Calculated properties

With PET-OMAD-S (machine-learned potential), we obtain for tungsten(VI) sulfide [Pm-3m] ((111) in-plane biaxial strain of -2.4%) a mean atomic volume of 24.6 A^3/atom.

Calculations on HfZr3S8 [P-4m2] (at 6 GPa) with PBEsol yield a lattice parameter a of 4.292 Å, a unit-cell edge length c of 12.33 Å, a ρ of 5.180 g cm⁻³, a mean nearest-neighbour (NN) spacing of 2.506 Å, a shortest center-to-vertex distance in the Hf coordination polyhedron of 2.502 Å and a maximum distance from Hf to its first-shell neighbors of 2.502 Å.

With rev-vdW-DF2, we obtain for HfIr$_{3}$Rh$_{3}$As$_{4}$ [Amm2] ((100) in-plane biaxial strain of -2%) a theoretical energy gap of 0.00 eV.

Calculations on hexagonal ZrP [P63/mmc] with TPSS (remark: doubtful: it includes the strain energy of another functional's geometry) yield a ΔH$_{f}$ of -1.45 eV per atom.

With PBEsol, we obtain for WSnS$_{4}$ [Imma] a maximum distance from S to its first-shell neighbors of 2.636 Å.

With RPBE, we obtain for LiAg$_{7}$ [Fm-3m] (same cell size and shape as LiPd$_{7}$) a DOS within ~0.2 eV of E$_{F}$ of 0.287 states/eV per atom.

With r2SCAN+SOC, we obtain for HfTa$_{2}$Nb$_{2}$C$_{5}$ [P-1] (ordered P-1 structure) (remark: doubtful: it includes the strain energy of another functional's geometry) a ΔH$_{f}$ of -0.81 eV per atom.

Experimentally, TlBr (Pm-3m) has a band gap of 2.8 eV. With GW (G₀W₀@PBE), we obtain for thallium monobromide [F-43m] a theoretical energy gap of 4.77 eV.

With PBEsol, we obtain for Co$_{3}$Ni$_{3}$Sn$_{4}$S$_{4}$ [Cm] (ε$_{biax}$ = +1.6% in the (001) plane, all other strains zero) a mean nearest-neighbour (NN) spacing of 2.298 Å, a shortest center-to-vertex distance in the Ni coordination polyhedron of 2.153 Å and a maximum distance from Ni to its first-shell neighbors of 2.187 Å.

Calculations on LuNaSSe [I4$_{1}$md] (under uniaxial strain of +1.5% in the [110] direction) with PET-MAD-S 1.6 (machine-learned potential) yield an E$_{strain}$ of 1.515 meV per atom and a σ$_{uniaxial}$ (tensile > 0) of 1.420 GPa.

Calculations on Mg3Al2N4 [C2/c] (+1.2% uniaxial strain along [100]) with r2SCAN0 yield a theoretical lowest direct bandgap of 5.242 eV.

Calculations on ZrTi2N3 [I4/mmm] with PBEsol yield a bulk modulus B$_{0}$ of 276 GPa.

With PBEsol, we obtain for MnAlSn [P4/nmm] a ΔH$_{f}$ of -0.09 eV per atom.

Calculations on W4S3Se5 [P3m1] (+2% biaxial strain in the (0001) plane) with PET-MAD-S 1.6+D3(BJ) (machine-learned potential) yield a mean atomic volume of 20.3 A^3/atom.

With Stillinger-Weber (force field), we obtain for ordered Cd$_{0.25}$Hg$_{0.75}$S$_{0.5}$Se$_{0.5}$ [P3m1] a bulk modulus B$_{0}$ of 59 GPa.

Calculations on YLaAl2O6 [P-3m1] with WC yield a theoretical energy gap of 3.44 eV.